First-principles data

crystal & symmetry & system & theory & result \\
\hline
hexagonal GaN (gallium nitride) & P63mc & primary knock-on gallium atom, one trajectory in a 192-atom wurtzite supercell at 0 K, primary knock-on atom bound to 4 N and given 51.4 eV of kinetic energy, impulse approx. 3° from [000-1] and 69° from aiming at a bonded neighbour, launch line offset 0.2 Å from the N atom 3.2 Å ahead & r²SCAN molecular dynamics & displacement of the primary knock-on atom from its lattice site at 57.84 fs 2.90 Å; displacement of the primary knock-on atom from its lattice site at 87.29 fs 2.91 Å; displacement of the primary knock-on atom from its lattice site at 129.34 fs 2.72 Å; displacement of the primary knock-on atom from its lattice site at 194.68 fs 1.55 Å; displacement of the primary knock-on atom from its lattice site at 289.07 fs 0.94 Å; displacement of the primary knock-on atom from its lattice site at 434.8 fs 0.74 Å \\
ordered In0.5Ga0.5As & - & primary knock-on indium atom, CuAu-ordered zinc blende, PKA bonded to 4 As, 144-atom supercell, 0 K, recoil along [-0.52 -0.3 1], 24° from the nearest bond direction, impact parameter 1.1 Å to the As atom 2.4 Å ahead, single trajectory at E_PKA = 17.2 eV & r²SCAN molecular dynamics & displacement of the primary knock-on atom from its lattice site at 7.21 fs 0.38 Å; displacement of the primary knock-on atom from its lattice site at 11.55 fs 0.61 Å; displacement of the primary knock-on atom from its lattice site at 16.17 fs 0.83 Å; displacement of the primary knock-on atom from its lattice site at 24.32 fs 1.15 Å; displacement of the primary knock-on atom from its lattice site at 33.14 fs 1.40 Å; displacement of the primary knock-on atom from its lattice site at 50.62 fs 1.84 Å \\